DFT results

tetragonal AgAu3Sc2(110) (P4mm), t_film = 5.0 Å by HSE06 -> D(E) averaged from about 0.2 eV below to about 0.2 eV above EF 0.525 states/eV per atom
orthorhombic NiYGe2(001) (Cmcm), t_film = 4.1 Å by LDA -> D(E) averaged from about 0.2 eV below to about 0.2 eV above EF 0.955 states/eV per atom
Ba2SnBi2 (Immm), (001) surface, 15.3 Å film by r²SCAN+SOC -> D(E) averaged from about 0.2 eV below to about 0.2 eV above EF 0.587 states/eV per atom
monoclinic TiMn2Se4(010) (Cm), t_film = 8.7 Å by r²SCAN -> D(E) averaged from about 0.2 eV below to about 0.2 eV above EF 0.204 states/eV per atom, spin polarization near EF 99.73 %, largest atomic spin magnetic moment 4.502 μB
hexagonal NiZr2P2(10-10) (P63/mmc), t_film = 13.0 Å by LDA -> D(E) averaged from about 0.2 eV below to about 0.2 eV above EF 0.354 states/eV per atom
trigonal Hf4CN3(10-10) (P-3m1), t_film = 10.9 Å by r²SCAN+D3(BJ)-ATM -> D(E) averaged from about 0.2 eV below to about 0.2 eV above EF 0.280 states/eV per atom
hexagonal CuPdSr2As2(11-20) (P-6m2), t_film = 8.4 Å by LDA -> D(E) averaged from about 0.2 eV below to about 0.2 eV above EF 0.589 states/eV per atom
ScAlGe (C2/m), (100) surface, 16.4 Å film by HSE06 -> D(E) averaged from about 0.2 eV below to about 0.2 eV above EF 0.378 states/eV per atom
AuCu2Zn (Pmm2), (110) surface, 8.7 Å film by HSE06 (remark: doubtful) -> D(E) averaged from about 0.2 eV below to about 0.2 eV above EF 0.267 states/eV per atom
tetragonal uranium oxyselenide (P4/nmm) by MS0 (remark: doubtful) -> D(E) averaged from about 0.2 eV below to about 0.2 eV above EF 2.173 states/eV per atom, spin polarization near EF 99.73 %
tetragonal PtCo2Ir(100) (P4/nmm), t_film = 7.4 Å by GGA-PBEsol -> D(E) averaged from about 0.2 eV below to about 0.2 eV above EF 1.582 states/eV per atom, spin polarization near EF -20.79 %, largest atomic spin magnetic moment 1.884 μB
tetragonal ScMg4Se5(001) (I4/mmm), t_film = 13.7 Å by rev-vdW-DF2 -> D(E) averaged from about 0.2 eV below to about 0.2 eV above EF 0.306 states/eV per atom
Ge3Se4 (C2/m), (010) surface, 9.3 Å film by r²SCAN -> D(E) averaged from about 0.2 eV below to about 0.2 eV above EF 0.284 states/eV per atom
ScZr2Zn3 (P4/mmm), (101) surface, 12.4 Å film by HSE06 -> D(E) averaged from about 0.2 eV below to about 0.2 eV above EF 0.576 states/eV per atom
tetragonal Nb2Ti2CN3(110) (P4mm), t_film = 10.8 Å by r²SCAN -> D(E) averaged from about 0.2 eV below to about 0.2 eV above EF 0.394 states/eV per atom
orthorhombic Au3Pd2La3(010) (Cmcm), t_film = 10.5 Å by r²SCAN+SOC -> D(E) averaged from about 0.2 eV below to about 0.2 eV above EF 0.721 states/eV per atom
ScHfZn2 (Fm-3m), (110) surface, 4.6 Å film by r²SCAN+SOC -> D(E) averaged from about 0.2 eV below to about 0.2 eV above EF 1.188 states/eV per atom
tetragonal SnAu4Y (P4/mmm) by r²SCAN+SOC -> D(E) averaged from about 0.2 eV below to about 0.2 eV above EF 0.349 states/eV per atom
ScZr8 (I4/mmm), (001) surface, 8.8 Å film by MVS -> D(E) averaged from about 0.2 eV below to about 0.2 eV above EF 1.583 states/eV per atom
hexagonal Ni3GeSi(11-20) (P-6m2), t_film = 11.4 Å by r²SCAN+rVV10 -> D(E) averaged from about 0.2 eV below to about 0.2 eV above EF 0.509 states/eV per atom
monoclinic Al4CuPt(100) (C2/m), t_film = 20.2 Å by HSEsol -> D(E) averaged from about 0.2 eV below to about 0.2 eV above EF 0.313 states/eV per atom
trigonal Ni3RhSe8 (P-3m1), 2D sheet, number of layers: 1 by HSE06+D3(BJ) -> D(E) averaged from about 0.2 eV below to about 0.2 eV above EF 0.225 states/eV per atom
hexagonal CrNbSi(10-10) (P-62m), t_film = 22.8 Å by r²SCAN -> D(E) averaged from about 0.2 eV below to about 0.2 eV above EF 0.440 states/eV per atom, spin polarization near EF -43.16 %, largest atomic spin magnetic moment 2.872 μB
trigonal CoIrLaO6(11-20) (P312), t_film = 10.1 Å by r²SCAN (remark: doubtful: the run may have ended in a false, metastable or unconverged electronic or spin state) -> D(E) averaged from about 0.2 eV below to about 0.2 eV above EF 0.287 states/eV per atom, spin polarization near EF -4.67 %